L12 MnPt3
functional: r2SCAN meta-GGA
shear modulus: 93 GPa
Young's modulus: 246 GPa

ordered Sn0.125Ge0.875Te (space group R3m)
functional: r²SCAN+rVV10
shear modulus: 27 GPa
Young's modulus: 64 GPa

Ga5N3S3 (space group Pmm2)
functional: r²SCAN+rVV10
shear modulus: 68 GPa
Young's modulus: 170 GPa

Hf5CuSb3 (space group P63/mcm)
functional: r2SCAN meta-GGA
shear modulus: 73 GPa
Young's modulus: 185 GPa

ordered ZrSe1.5S1.5 (space group Pm)
functional: r²SCAN+rVV10
shear modulus: 20 GPa
Young's modulus: 52 GPa

strontium thioaluminate (SrAl2S4) (space group R-3m)
functional: r²SCAN+rVV10
shear modulus: 20 GPa
Young's modulus: 52 GPa

NaNdBr4 (space group P2/c)
functional: r²SCAN+rVV10
shear modulus: 7 GPa
Young's modulus: 20 GPa

Sc4P3S (space group I4/mmm)
functional: r2SCAN meta-GGA
shear modulus: 75 GPa
Young's modulus: 181 GPa

Ag2HgGeS4 (space group Pna21)
functional: r2SCAN meta-GGA
shear modulus: 15 GPa
Young's modulus: 42 GPa

ordered In0.5Ga1.5O3 (space group Cm)
functional: r2SCAN meta-GGA
shear modulus: 66 GPa
Young's modulus: 175 GPa

BiCuS (space group Pnma)
functional: r²SCAN+rVV10
shear modulus: 13 GPa
Young's modulus: 35 GPa

Ca4LaTe5 (space group I4/mmm)
functional: r2SCAN meta-GGA
shear modulus: 27 GPa
Young's modulus: 67 GPa

KAgZrTe3 (space group P21/m)
functional: r2SCAN meta-GGA
shear modulus: 13 GPa
Young's modulus: 33 GPa

PdZn2 (space group Cmm2)
functional: r2SCAN meta-GGA
shear modulus: 51 GPa
Young's modulus: 137 GPa

Zr3Ti2Si3 (space group P63/mcm)
functional: r2SCAN meta-GGA
shear modulus: 97 GPa
Young's modulus: 236 GPa

Rb5Sb2P2 (space group C2/m)
functional: r2SCAN meta-GGA
shear modulus: 8 GPa
Young's modulus: 21 GPa

Ti6C2N (space group P42/mnm)
functional: r2SCAN meta-GGA
shear modulus: 124 GPa
Young's modulus: 309 GPa

digallium monosulfide (Ga2S) (space group P-3m1)
functional: r²SCAN+rVV10
shear modulus: 34 GPa
Young's modulus: 84 GPa

Sc5Sb3Te2 (space group Immm)
functional: r²SCAN+rVV10
shear modulus: 42 GPa
Young's modulus: 106 GPa

Li2BaGeTe4 (space group I-42m)
functional: r2SCAN meta-GGA
shear modulus: 14 GPa
Young's modulus: 36 GPa

Y3P2Se (space group P-3m1)
functional: r2SCAN meta-GGA
shear modulus: 60 GPa
Young's modulus: 146 GPa

BaScPd2 (space group Pmmn)
functional: r²SCAN+rVV10
shear modulus: 17 GPa
Young's modulus: 46 GPa

farringtonite-type cobaltous phosphate (space group P21/c)
functional: r²SCAN+U
shear modulus: 35 GPa
Young's modulus: 92 GPa

AgHg2GaTe4 (space group I-42m)
functional: r2SCAN meta-GGA
shear modulus: 16 GPa
Young's modulus: 42 GPa

Hf2NbIn (space group Cmcm)
functional: r²SCAN+rVV10
shear modulus: 53 GPa
Young's modulus: 138 GPa

BaMn2O4 (space group Pbcn)
functional: r²SCAN+U
shear modulus: 41 GPa
Young's modulus: 107 GPa

SnSi7 (space group P-43m)
functional: r²SCAN+rVV10
shear modulus: 59 GPa
Young's modulus: 145 GPa

inverse perovskite La3SnN
functional: r²SCAN+rVV10
shear modulus: 46 GPa
Young's modulus: 115 GPa

α-cobaltous sulfate
functional: r2SCAN meta-GGA
shear modulus: 44 GPa
Young's modulus: 112 GPa

tetragonal zircon bismuth vanadium tetraoxide
functional: r2SCAN meta-GGA
shear modulus: 38 GPa
Young's modulus: 103 GPa

Sm5Pt2Te2 (space group Cmcm)
functional: r2SCAN meta-GGA
shear modulus: 26 GPa
Young's modulus: 69 GPa

AgZn2InTe4 (space group I-42m)
functional: r2SCAN meta-GGA
shear modulus: 19 GPa
Young's modulus: 49 GPa